Calculated properties

MgZnO2 (Pmc21) with Ge replacing 6.25% of the Zn atoms, i.e. 1.3×10²¹ Ge atoms per cm³, ordered alloy, periodic neutral dopants, undoped r2SCAN lattice parameters, site sym. m, w/o SOC / HSE06 on r2SCAN geometries (remark: not checked against measurements; another form is close in energy, and other methods may prefer it) / calculated mean energy of the lowest dopant-induced gap band relative to the valence-band maximum: 0.23 eV / calculated bottom of the lowest impurity band in the gap, above the valence band edge: 0.15 eV / calculated maximum energy of the lowest defect band in the gap above the valence band edge: 0.32 eV / occupation of the lowest impurity band in the band gap: 100 % / Ge character of the lowest in-gap impurity band: 6 % / projection onto Ge's neighbours of the lowest-lying in-gap impurity band: 23 %